Calculated properties

At the hybrid DFT (HSE06) level, an O vacancy with added F near the interface of amorphous ZrO2 on amorphous Al2O3 (0.1 Å into the amorphous Al2O3 from interface 1) (remark: one site in one model; one charge is only metastable; the glass itself may hold the carrier; this method missed its lab check) shows a Fermi level above the amorphous ZrO2 VBM at which charge states 0 and -1 have equal formation energy of 5.14 eV.
According to hybrid DFT (HSE06), an O vacancy near the interface of amorphous ZrO2 on amorphous SiO2 (4.1 Å into the amorphous SiO2 from interface 2, at a site bonded to 2 Si) (remark: one site in one model; a metastable level; not converged with the cell's size; this method missed its lab check) has a Fermi level above the amorphous ZrO2 VBM at which charge states +2 and +1 have equal formation energy of 3.08 eV, a trap depth below the conduction band of amorphous ZrO2, +2/+1 transition of 1.98 eV, a Fermi level above the amorphous SiO2 VBM at which charge states +2 and +1 have equal formation energy of 3.58 eV and a trap depth below the conduction band of amorphous SiO2, +2/+1 transition of 3.89 eV.